Simulation summary

With HSE06-D3(BJ)//r2SCAN+rVV10 with a ωB97M-V cluster correction, we obtain for the reaction O-SiH3* + HCOOH → O-SiH2(O2CH)* + H2 (co-reactant's ligand exchange; following O-H* + SiH3(NiPr2) → O-SiH3* + HNiPr2; the grafted Si is bonded to one O of the surface) on SiO₂(101) (α-cristobalite, 4.9 single silanols/nm²) (1.63 nm² cell) (remark: not checked against measurements) a binding energy of the reactant to the surface (negative if bound) of -0.76 eV, a reaction energy from separated reactants to separated products of -0.86 eV, a reaction energy from isolated reactants to adsorbed products (before desorption) of -0.91 eV and an E_des of the gas-phase product of 0.05 eV. Calculations on a free-standing (112̄0) nanofilm (thickness 1.07 nm) of Al₃Ir [P6₃/mmc] (5 atomic layers, 300 K, current along [1-100]) with r2SCAN (remark: not checked against measurements) yield a ballistic conductance per unit width at E − EF = -0.2 eV of 6.39 G₀/nm, a ballistic conductance per unit width at E − EF = -0.1 eV of 5.81 G₀/nm, a ballistic conductance per unit width at E − EF = +0.1 eV of 5.58 G₀/nm and a ballistic conductance per unit width at E − EF = +0.2 eV of 4.96 G₀/nm. Calculations on the 11 O atoms (those within 4 Å of the defect) at an O vacancy (charge +2; the missing O was bonded to 4 Zn; nearest metals Zn at 1.9 Å, Zn at 2.0 Å, Zn at 2.1 Å, Zn at 2.9 Å and Zn at 3.3 Å) in amorphous indium zinc oxide with an atomic In:Zn ratio of 1:5 with r2SCAN (remark: not checked against measurements; a learned potential made the glass; without the cell's charged background, about 0.2 eV higher per unit of positive charge) yield a mean O 1s binding energy shift in the initial-state approximation, relative to the same atoms without the defect of 0.08 eV. Calculations on Si-O bond breaking in the Al silicate model anion SiF₃-OAl(OH)₃⁻ by HF in aqueous solution (3 further explicit waters, etchant at 1 mol/L, associative path) with ωB97M-V/SMD//B3LYP-D4 (remark: this method missed its lab check; the metal has fewer neighbors than in many solids, so may react far more easily than its film; the metal may hold too few waters; forms with a further bridge, which can be much lower, were left out) yield a ΔG‡ at 25 °C (maximum rise in G from the reactants or any prior minimum) of 31.8 kJ mol⁻¹ and a log10 of the pseudo-first-order Eyring rate constant per bond in s⁻¹ at 25 °C and 1 mol/L etchant of 7.2. With DD-RSH-CAM, we obtain for a Re atom occupying a B lattice site (ReB) in Al₇BN₈ [Cm] (an ordered alloy) a ZPL energy for electron capture by the +2 charge state of 3.33 eV, a structural relaxation energy after a defect of charge +2 captures an electron of 0.79 eV, an average vibrational quantum for electron capture by a centre of charge +2 of 91 meV, a lower bound on the Huang–Rhys factor S for electron capture in charge state +2 of 8.7, a classical barrier for electron capture by multiphonon emission at a center of charge +2 of 2.04 eV and a peak emission energy Eem for electron capture at charge +2 (if radiative) of 2.54 eV. Calculations on interstitial P in zinc-blende InP [F-43m] (net spin 0 μB at charge +3 and 1 μB at charge +2) with HSE06 (remark: one charge is never the lowest (negative U); one vibration describes it poorly; such barriers missed their lab check, and real ones can be far lower) yield an activation barrier for capture of an electron at charge +3, Marcus model of 0.07 eV, a ΔEb for hole capture, q = +2 (classical, from potential energy curves along the configuration coordinate) of 0.08 eV and a Marcus-theory energy barrier to hole capture, initial charge +2 of 0.06 eV. With r2SCAN + transition-state theory, we obtain for an O vacancy in amorphous In-Ga-Zn oxide (In:Ga:Zn = 10:1:1) (remark: a learned potential made the glass; not checked against measurements) a σEa of the defect diffusion coefficient over samples, charge +2, 100 to 400 °C of 0.15 eV. Calculations on the C-Mg pair (Cᵢ–Mg_Si) in 4H-SiC (on the quasi-cubic site of Si, net spin 1 μB at charge +1 and 0 μB at charge 0, in a metastable form at charge +1) with HSE06 + one-dimensional multiphonon theory (remark: near or past the s-wave limit, so it only shows fast capture; such values missed their lab check badly, and real capture can be far faster) yield a direct non-radiative multiphonon capture cross-section for holes at 300 K, defect initially in charge state 0 of 4.4e-14 cm², a direct non-radiative multiphonon capture cross-section for holes at 150 K, defect initially in charge state 0 of 6.6e-14 cm², a direct non-radiative multiphonon capture cross-section for holes at 450 K, defect initially in charge state 0 of 3.4e-14 cm², a Cp (300 K, direct multiphonon capture, defect charge q = 0 before capture) of 4.1e-07 cm³/s and an Ea of the hole-capture cross-section σp(T) around 300 K (initial charge state q = 0) of -0.02 eV. With HSE06, we obtain for the Sr-Sn pair (SrHf–SnHf) in monoclinic HfO₂ (charge -1, spin 1/2, about C1 symmetry, nucleus: Hf with 7 O at 1.98 to 2.33 Å, 2.19 Å from the atom with the most spin) (remark: this charge is never the stable one; the isotropic part lacks core polarization) a ¹⁷⁷Hf A-tensor eigenvalue of smallest magnitude of -21.8 MHz, a ¹⁷⁷Hf HFC principal value Aii (second largest in magnitude) of -23.1 MHz and a ¹⁷⁷Hf HFC principal value Aii (greatest in magnitude) of -24.9 MHz. Calculations on an ordered monolayer of the amine C10H6F17N (R-NH2 → RNH2*, R = 1H,1H,2H,2H-perfluorodecyl) on bare GaN(10-10) with r2SCAN+rVV10 on rev-vdW-DF2 geometries (remark: not checked against measurements; a small difference, which magnifies errors; at one density or more, protons moved, so the layer isn't quite the equation's product) yield a ΔE_rxn per additional molecule for a coverage change from 2.03 to 2.43 nm⁻² (exothermic if negative) of -2.7 eV and a ΔE_rxn per additional molecule for a coverage change from 2.43 to 3.04 nm⁻² (exothermic if negative) of -2.8 eV. With DD-RSH-CAM, we obtain for an Ag atom occupying a Zn lattice site (AgZn) in ordered ZnSe₀.₂₅S₀.₇₅ [P4̄3m] (an ordered alloy) (remark: a charge may not be stable; a lower state may be missing; this method missed its lab check on levels) a FWHM at 300 K of the luminescence from electron capture by a centre of charge 0 of 0.30 eV. Calculations on gaseous Ta(NtBu)Cl (name: (tert-butylimido)chlorotantalum) with G0W0@ωB97X-D3(BJ)//ωB97X-D3(BJ) (remark: not checked against measurements; spin-contaminated) yield an electron binding energy of occupied level 13, numbered downward from the highest with degenerate levels taken together of 22.4 eV, an electron binding energy of occupied level 14, numbered downward from the highest with degenerate levels taken together of 22.9 eV, an electron binding energy of occupied level 15, numbered downward from the highest with degenerate levels taken together of 24.5 eV and an electron binding energy of occupied level 16, numbered downward from the highest with degenerate levels taken together of 26.7 eV.